Q: What does ωB97M-V/SMD//B3LYP-D4 give for the aqueous cleavage of the Si-N bond of Si(NH2)3-NHSiH3 (a cluster model of silicon nitride) by H2O2 (keeping its O-O bond) (extra explicit waters: 3, etchant: 1 M, mechanism: associative) (remark: this method missed its lab check; ωB97M-V's Si-N barriers are far below those from measured etch rates)?
A: The gas-phase electronic part of the Gibbs energy barrier at 25 °C is -29.3 kJ/mol, the continuum solvation part of the Gibbs energy barrier at 25 °C is 25.7 kJ/mol, the zero-point part of the Gibbs energy barrier at 25 °C is 6.7 kJ/mol, the thermal enthalpy part of the Gibbs energy barrier at 25 °C is -0.3 kJ/mol and the entropic (-TΔS) part of the Gibbs energy barrier at 25 °C is 51.7 kJ/mol.

Task: estimate the ωB97M-V/SMD//B3LYP-D4 result for the aqueous cleavage of the Si-Si bond of Si(SiH3)2(OH)-SiH3 (a cluster model of silicon) by HF (6 further explicit waters, etchant at 1 mol/L, associative path) (remark: this method missed its lab check).
Answer: gas-phase electronic part of the Gibbs energy barrier at 25 °C 27.8 kJ/mol, continuum solvation part of the Gibbs energy barrier at 25 °C -4.5 kJ/mol, zero-point part of the Gibbs energy barrier at 25 °C 12.5 kJ/mol, thermal enthalpy part of the Gibbs energy barrier at 25 °C -2.6 kJ/mol and entropic (-TΔS) part of the Gibbs energy barrier at 25 °C 60.1 kJ/mol

Task: estimate the ωB97M-V/SMD//B3LYP-D4 result for the aqueous cleavage of the Si-N bond of Si(OSi(OH)3)(OH)2-NHSiH3 (a cluster model of nitride with silica on it) by H3PO4 (extra explicit waters: 3, etchant: 1 M, mechanism: associative) (remark: this method missed its lab check; ωB97M-V's Si-N barriers are far below those from measured etch rates).
Answer: gas-phase electronic part of the Gibbs energy barrier at 25 °C -122.9 kJ/mol, continuum solvation part of the Gibbs energy barrier at 25 °C 69.5 kJ/mol, zero-point part of the Gibbs energy barrier at 25 °C 18.9 kJ/mol, thermal enthalpy part of the Gibbs energy barrier at 25 °C -6.2 kJ/mol and entropic (-TΔS) part of the Gibbs energy barrier at 25 °C 71.2 kJ/mol

Q: What does ωB97M-V/SMD//B3LYP-D4 give for the aqueous oxidation of the Ge-Si bond of Ge(SiH3)(OH)2-SiH3 (a cluster model of SiGe) by H2O2 (4 further explicit waters, etchant at 1 mol/L, multistep oxidation) (remark: this method missed its lab check; ωB97M-V's barriers for Ge and SiGe are far above those from measured etch rates)?
A: The gas-phase electronic part of the Gibbs energy barrier at 25 °C is 19.6 kJ/mol, the continuum solvation part of the Gibbs energy barrier at 25 °C is 17.1 kJ/mol, the zero-point part of the Gibbs energy barrier at 25 °C is 2.4 kJ/mol, the thermal enthalpy part of the Gibbs energy barrier at 25 °C is -0.4 kJ/mol and the entropic (-TΔS) part of the Gibbs energy barrier at 25 °C is 54.0 kJ/mol.

Q: What does ωB97M-V/SMD//B3LYP-D4 give for Si-Si scission by HF2⁻(aq) (Si model cluster: Si(SiH3)2(OH)-SiH3) (extra explicit waters: 2, etchant: 1 M, mechanism: associative) (remark: this method missed its lab check)?
A: The gas-phase electronic part of the Gibbs energy barrier at 25 °C is -56.3 kJ/mol, the continuum solvation part of the Gibbs energy barrier at 25 °C is 79.6 kJ/mol, the zero-point part of the Gibbs energy barrier at 25 °C is 3.0 kJ/mol, the thermal enthalpy part of the Gibbs energy barrier at 25 °C is 2.3 kJ/mol and the entropic (-TΔS) part of the Gibbs energy barrier at 25 °C is 44.7 kJ/mol.

Q: What does ωB97M-V/SMD//B3LYP-D4 give for Si–N bond cleavage in Si(OH)3-NHSi(CH3)3 (a cluster model of SiCN) by HF in aqueous solution (extra explicit waters: 3, etchant: 1 M, mechanism: associative) (remark: this method missed its lab check; ωB97M-V's Si-N barriers are far below those from measured etch rates)?
A: The gas-phase electronic part of the Gibbs energy barrier at 25 °C is -49.6 kJ/mol, the continuum solvation part of the Gibbs energy barrier at 25 °C is 3.0 kJ/mol, the zero-point part of the Gibbs energy barrier at 25 °C is 16.9 kJ/mol, the thermal enthalpy part of the Gibbs energy barrier at 25 °C is -1.4 kJ/mol and the entropic (-TΔS) part of the Gibbs energy barrier at 25 °C is 54.3 kJ/mol.

Task: estimate the ωB97M-V/SMD//B3LYP-D4 result for the aqueous cleavage of the Sn-O bond of Sn(OH)3-OSn(OH)3 (a cluster model of SnO2) by OH⁻ (3 further explicit waters, etchant at 1 mol/L, hydrolysis) (remark: this method missed its lab check; the metal has fewer neighbors than in many solids, so may react far more easily than its film; the metal may hold too few waters; ωB97M-V's barriers on metals are below measured ones; forms with a further bridge, which can be much lower, were left out).
Answer: gas-phase electronic part of the Gibbs energy barrier at 25 °C 38.6 kJ/mol, continuum solvation part of the Gibbs energy barrier at 25 °C 1.4 kJ/mol, zero-point part of the Gibbs energy barrier at 25 °C 0.4 kJ/mol, thermal enthalpy part of the Gibbs energy barrier at 25 °C -3.4 kJ/mol and entropic (-TΔS) part of the Gibbs energy barrier at 25 °C 6.9 kJ/mol

Q: What does ωB97M-V/SMD//B3LYP-D4 give for the aqueous cleavage of the Si-N bond of SiF3-NHSiH3 (a cluster model of silicon nitride) by H2F3⁻ (3 further explicit waters, etchant at 1 mol/L, associative path) (remark: this method missed its lab check; ωB97M-V's Si-N barriers are far below those from measured etch rates)?
A: The gas-phase electronic part of the Gibbs energy barrier at 25 °C is 26.2 kJ/mol, the continuum solvation part of the Gibbs energy barrier at 25 °C is 28.5 kJ/mol, the zero-point part of the Gibbs energy barrier at 25 °C is -10.6 kJ/mol, the thermal enthalpy part of the Gibbs energy barrier at 25 °C is 2.9 kJ/mol and the entropic (-TΔS) part of the Gibbs energy barrier at 25 °C is -8.9 kJ/mol.

Task: estimate the ωB97M-V/SMD//B3LYP-D4 result for the aqueous cleavage of the Ga-O bond of Ga(OH)2(H2O)-OZn(OH)(H2O)2 (a cluster model of an oxide of In, Ga, Zn or Sn, such as IGZO or ITO) by acid hydrolysis with H3O⁺ (3 further explicit waters, etchant at 1 mol/L, hydrolysis) (remark: this method missed its lab check; the metal has fewer neighbors than in many solids, so may react far more easily than its film; the metal may hold too few waters; ωB97M-V's barriers on metals are below measured ones; forms with a further bridge, which can be much lower, were left out).
Answer: gas-phase electronic part of the Gibbs energy barrier at 25 °C 75.1 kJ/mol, continuum solvation part of the Gibbs energy barrier at 25 °C -5.0 kJ/mol, zero-point part of the Gibbs energy barrier at 25 °C -3.1 kJ/mol, thermal enthalpy part of the Gibbs energy barrier at 25 °C -3.3 kJ/mol and entropic (-TΔS) part of the Gibbs energy barrier at 25 °C 6.0 kJ/mol

Task: estimate the ωB97M-V/SMD//B3LYP-D4 result for H3O⁺-assisted hydrolysis of GeCl2(OH)–OGeH3 (a cluster mimicking GeO2) at the Ge–O bond in water (extra explicit waters: 3, etchant: 1 M, mechanism: associative) (remark: this method missed its lab check).
Answer: gas-phase electronic part of the Gibbs energy barrier at 25 °C -20.0 kJ/mol, continuum solvation part of the Gibbs energy barrier at 25 °C 1.6 kJ/mol, zero-point part of the Gibbs energy barrier at 25 °C 14.8 kJ/mol, thermal enthalpy part of the Gibbs energy barrier at 25 °C -6.0 kJ/mol and entropic (-TΔS) part of the Gibbs energy barrier at 25 °C 67.5 kJ/mol

Task: estimate the ωB97M-V/SMD//B3LYP-D4 result for the aqueous reaction between HF and Si(OH)3-CH2SiH3 (a cluster analogue of SiC or SiCO) that breaks the Si–C linkage (1 further explicit water, etchant at 1 mol/L, dissociative path) (remark: this method missed its lab check).
Answer: gas-phase electronic part of the Gibbs energy barrier at 25 °C 97.4 kJ/mol, continuum solvation part of the Gibbs energy barrier at 25 °C 18.6 kJ/mol, zero-point part of the Gibbs energy barrier at 25 °C 3.6 kJ/mol, thermal enthalpy part of the Gibbs energy barrier at 25 °C -2.1 kJ/mol and entropic (-TΔS) part of the Gibbs energy barrier at 25 °C 47.0 kJ/mol

Task: estimate the ωB97M-V/SMD//B3LYP-D4 result for the aqueous cleavage of the Si-N bond of SiF3-NH2 (a cluster model of silicon nitride) by HF (3 further explicit waters, etchant at 1 mol/L, associative path) (remark: this method missed its lab check; ωB97M-V's Si-N barriers are far below those from measured etch rates).
Answer: gas-phase electronic part of the Gibbs energy barrier at 25 °C 92.7 kJ/mol, continuum solvation part of the Gibbs energy barrier at 25 °C -9.2 kJ/mol, zero-point part of the Gibbs energy barrier at 25 °C -9.8 kJ/mol, thermal enthalpy part of the Gibbs energy barrier at 25 °C -0.6 kJ/mol and entropic (-TΔS) part of the Gibbs energy barrier at 25 °C -0.2 kJ/mol